[HSE06] near-interfacial V_O defect with one H atom added, a-SiO2 on a-InGaZnO4, z = 2.2 Å into amorphous InGaZnO4, with z = 0 at interface 1 (remark: one site in one model; the passivant doesn't stay bonded at the defect; includes a wider rearrangement of the stack; its depth differs with its charge; not checked against measurements): H binding energy relative to interstitial H 6.0 Å into a-InGaZnO4, positive if bound, EF at the CBM of a-InGaZnO4 = 0.10 eV